First-principles data

* Pt4Y3As4 in No. 71: MN12-L density of states within about 0.4 eV of the Fermi level 0.336 states/eV per atom
* V6Ti2C4AsP3 in No. 8: r2SCAN density of states within about 0.4 eV of the Fermi level 0.390 states/eV per atom
* GaSiO3 in No. 162, +1.5% shear strain between [1-100] and [0001]: LDA computed smallest direct gap 3.788 eV
* AlGa2BP3Sb in No. 156, +1.5% biaxial strain in the (0001) plane: PBEsol density of states within about 0.2 eV of the Fermi level 0.131 states/eV per atom, energy relative to the unstrained cell 3.968 meV/atom, mean in-plane stress, positive in tension 2.189 GPa
* TeSe2 in No. 92: HSE06 density 4.994 g/cm³, mean distance to the nearest neighbour 2.552 Å, lattice constant a 6.388 Å, lattice constant c 9.305 Å, mean distance from the Se site to its 2 nearest neighbours 2.666 Å
* Al6NiCu5 in No. 65: OFR2 density of states within about 0.4 eV of the Fermi level 0.223 states/eV per atom
* WTaN2 in No. 187, -1.2% biaxial strain in the (0001) plane: PBEsol volume 10.2 Å³ per atom
* TiSrBaS4 in No. 107: HSE06 volume 24.3 Å³ per atom
* Sn2HfSSe5 in No. 156, -1.5% uniaxial strain along [1-100]: PET-OMat-S+D3(BJ) (machine-learned potential) energy relative to the unstrained cell 1.683 meV/atom, uniaxial stress, positive in tension -1.446 GPa
* VTiTaB3 in Imm2: r2SCAN energy of formation -0.53 eV per atom
* C14H8Hg2I4S6 in No. 2: r²SCANh computed smallest direct gap 2.707 eV
* MnCo2Al in Fm-3m, -0.75% biaxial strain in the (001) plane: PBEsol+SOC density of states within about 0.2 eV of the Fermi level 0.522 states/eV per atom, largest spin moment on one atom 2.593 μB, largest orbital moment on one atom, in size 0.015 μB
* Sn6CuAu3Ni2 in No. 162, P-31m order with 33% unlike pairs: MACE-MPA-0 (machine-learned potential) energy of formation -0.19 eV per atom
* CoCr2B2 in No. 71: mBEEF (remark: doubtful: it includes the strain energy of another functional's geometry) energy of formation -0.18 eV per atom
* Ni7Pt in No. 65: PET-OMat-S (machine-learned potential) bulk modulus 207 GPa
* Ta2Ge in No. 139, on the lattice of Ta2Sn: r2SCAN bulk modulus 118 GPa